{"formula": "gaseous HfCp2Me", "case": "name: bis(cyclopentadienyl)(methyl)hafnium", "xc": "ωB97M-V//ωB97X-D3(BJ)", "remark": "more diffuse functions might bind the anion more", "Hf-centred 5d character of the orbital holding the additional electron in the structurally relaxed anion [%]": 57, "C-centred 2p character of the orbital holding the additional electron in the structurally relaxed anion [%]": 27, "Hf-centred 6s character of the orbital holding the additional electron in the structurally relaxed anion [%]": 12, "rms radius of the anion orbital holding the extra electron after geometry relaxation [angstrom]": 2.2}